According to r²SCAN+rVV10, Mg2In2Bi3 (P-1) has an interband imaginary permittivity ε″ at 3 eV of 15 and an interband imaginary permittivity ε″ at 5 eV of 5.5.

According to r2SCAN meta-GGA, YBa5O6 (No. 12) has an interband imaginary permittivity ε″ at 0.5 eV of 9.7, an interband imaginary permittivity ε″ at 0.75 eV of 4.4, an interband imaginary permittivity ε″ at 1 eV of 1.3, an interband imaginary permittivity ε″ at 1.25 eV of 0.66, an interband imaginary permittivity ε″ at 1.5 eV of 0.44 and an interband imaginary permittivity ε″ at 2 eV of 0.25.

According to r2SCAN meta-GGA, Ga3Ge (No. 123) has an interband imaginary permittivity ε″ at 0.5 eV of 124, an interband imaginary permittivity ε″ at 0.75 eV of 68, an interband imaginary permittivity ε″ at 1 eV of 42, an interband imaginary permittivity ε″ at 1.25 eV of 26, an interband imaginary permittivity ε″ at 1.5 eV of 20 and an interband imaginary permittivity ε″ at 2 eV of 16.

At the r2SCAN meta-GGA level, Pd9Nb2Sb (No. 123) shows an interband imaginary permittivity ε″ at 0.5 eV of 51, an interband imaginary permittivity ε″ at 0.75 eV of 63, an interband imaginary permittivity ε″ at 1 eV of 40, an interband imaginary permittivity ε″ at 1.25 eV of 41, an interband imaginary permittivity ε″ at 1.5 eV of 42 and an interband imaginary permittivity ε″ at 2 eV of 35.

At the r2SCAN meta-GGA level, Pd8GeBi2 (No. 12) shows an interband imaginary permittivity ε″ at 3 eV of 11 and an interband imaginary permittivity ε″ at 5 eV of 6.9.

According to r²SCAN+rVV10, Pt2IrSe6 (C2/m) has an interband imaginary permittivity ε″ at 0.5 eV of 22, an interband imaginary permittivity ε″ at 0.75 eV of 17, an interband imaginary permittivity ε″ at 1 eV of 9.2, an interband imaginary permittivity ε″ at 1.25 eV of 10, an interband imaginary permittivity ε″ at 1.5 eV of 11 and an interband imaginary permittivity ε″ at 2 eV of 12.

At the r2SCAN meta-GGA level, Zn8Pt4Y (No. 139) shows an interband imaginary permittivity ε″ at 3 eV of 7.5 and an interband imaginary permittivity ε″ at 5 eV of 7.3.

According to r2SCAN meta-GGA, Pd6B (No. 15) has an interband imaginary permittivity ε″ at 3 eV of 9.9 and an interband imaginary permittivity ε″ at 5 eV of 4.8.

According to r2SCAN meta-GGA, LaY2Sn (P4/mmm) has an interband imaginary permittivity ε″ at 0.5 eV of 64, an interband imaginary permittivity ε″ at 0.75 eV of 49, an interband imaginary permittivity ε″ at 1 eV of 38, an interband imaginary permittivity ε″ at 1.25 eV of 21, an interband imaginary permittivity ε″ at 1.5 eV of 19 and an interband imaginary permittivity ε″ at 2 eV of 16.

At the r2SCAN meta-GGA level, Al3AuY (No. 107) shows an interband imaginary permittivity ε″ at 0.5 eV of 12, an interband imaginary permittivity ε″ at 0.75 eV of 58, an interband imaginary permittivity ε″ at 1 eV of 34, an interband imaginary permittivity ε″ at 1.25 eV of 30, an interband imaginary permittivity ε″ at 1.5 eV of 35 and an interband imaginary permittivity ε″ at 2 eV of 26.

According to r2SCAN meta-GGA, Ni3Mg9La (No. 12) has an interband imaginary permittivity ε″ at 0.5 eV of 130, an interband imaginary permittivity ε″ at 0.75 eV of 63, an interband imaginary permittivity ε″ at 1 eV of 34, an interband imaginary permittivity ε″ at 1.25 eV of 23, an interband imaginary permittivity ε″ at 1.5 eV of 21 and an interband imaginary permittivity ε″ at 2 eV of 21.

According to r2SCAN meta-GGA, PdCuSi (P4/nmm) has an interband imaginary permittivity ε″ at 3 eV of 9.0 and an interband imaginary permittivity ε″ at 5 eV of 7.3.

At the r2SCAN meta-GGA level, SnIr2LaP (No. 129) shows an interband imaginary permittivity ε″ at 3 eV of 13 and an interband imaginary permittivity ε″ at 5 eV of 9.2.

At the r2SCAN meta-GGA level, Fe2HoSi2 (No. 139) shows an interband imaginary permittivity ε″ at 3 eV of 12 and an interband imaginary permittivity ε″ at 5 eV of 8.0.

According to r2SCAN meta-GGA, Al3NiY3Ge2 (No. 189) has an interband imaginary permittivity ε″ at 0.5 eV of 26, an interband imaginary permittivity ε″ at 0.75 eV of 8.9, an interband imaginary permittivity ε″ at 1 eV of 12, an interband imaginary permittivity ε″ at 1.25 eV of 21, an interband imaginary permittivity ε″ at 1.5 eV of 26 and an interband imaginary permittivity ε″ at 2 eV of 16.

According to r2SCAN meta-GGA, ScTaRu2 (P4/mmm) has an interband imaginary permittivity ε″ at 3 eV of 20 and an interband imaginary permittivity ε″ at 5 eV of 16.